* RhPdSb₄ (P2₁/c, no. 14): r²SCAN EFG V_zz (Rh) -3.45 ×10²¹ V/m², EFG asymmetry parameter η at the Rh site 0.43, EFG V_zz (Pd) -0.95 ×10²¹ V/m², EFG asymmetry parameter η at the Pd site 0.22, Pd NQCC (absolute value) 15.1 MHz, highest Pd NQR frequency 4.48 MHz
* Hf₆ZnAl₂ (P6̄2m, no. 189): r²SCAN EFG V_zz (Zn) 4.32 ×10²¹ V/m², EFG asymmetry parameter η at the Zn site 0.00, Zn NQCC (absolute value) 12.8 MHz, highest Zn NQR frequency 3.83 MHz, EFG V_zz (Al) 3.37 ×10²¹ V/m², EFG asymmetry parameter η at the Al site 0.00
* LaMnC2 (Amm2): r²SCAN EFG V_zz (La) -6.92 ×10²¹ V/m², EFG asymmetry parameter η at the La site 0.27, La NQCC (absolute value) 34.5 MHz, highest La NQR frequency 7.33 MHz, EFG V_zz (Mn) 11.3 ×10²¹ V/m², EFG asymmetry parameter η at the Mn site 0.47
* Ni2Pd (I4/mmm): r²SCAN EFG V_zz (Ni) 1.04 ×10²¹ V/m², EFG asymmetry parameter η at the Ni site 0.00, Ni NQCC (absolute value) 4.09 MHz, highest Ni NQR frequency 2.05 MHz, EFG V_zz (Pd) 1.42 ×10²¹ V/m², EFG asymmetry parameter η at the Pd site 0.00
* Mg₃Si₂As₄ (C2/c, no. 15): r²SCAN EFG V_zz (Si) -2.83 ×10²¹ V/m², EFG asymmetry parameter η at the Si site 0.44
* K₂VBr₅ (C2, no. 5): r2SCAN+U+rVV10 EFG V_zz (K) -0.73 ×10²¹ V/m², EFG asymmetry parameter η at the K site 0.65, K NQCC (absolute value) 1.07 MHz, highest K NQR frequency 0.571 MHz, EFG V_zz (V) -9.58 ×10²¹ V/m², EFG asymmetry parameter η at the V site 0.04
* Ti₂RhZn (P4/mmm, no. 123): r²SCAN EFG V_zz (Ti) -0.94 ×10²¹ V/m², EFG asymmetry parameter η at the Ti site 0.00, Ti NQCC (absolute value) 5.61 MHz, highest Ti NQR frequency 1.20 MHz, EFG V_zz (Rh) -5.75 ×10²¹ V/m², EFG asymmetry parameter η at the Rh site 0.00
* AgTaNbS₄ (P3m1, no. 156): r2SCAN+rVV10 EFG V_zz (Ag) -11.0 ×10²¹ V/m², EFG asymmetry parameter η at the Ag site 0.00, EFG V_zz (Ta) -9.93 ×10²¹ V/m², EFG asymmetry parameter η at the Ta site 0.00, Ta NQCC (absolute value) 761 MHz, highest Ta NQR frequency 163 MHz